First-principles data

- platinum dialuminide in Fm3̄m, cubic, oxygen at an interstitial site (Oᵢ), with one platinum atom dislodged from its original site: PBEsol (remark: not checked against measurements; a lower pair with a displaced host atom isn't counted) defect formation energy relative to the lowest-energy O site at the Pt-rich limit where a native defect becomes spontaneous 0.00 eV, defect formation energy relative to the lowest-energy O site at the Al-rich limit where a native defect becomes spontaneous 0.84 eV, relative formation energy of O (most stable site = 0) at chemical potentials midway between the two limits 0.24 eV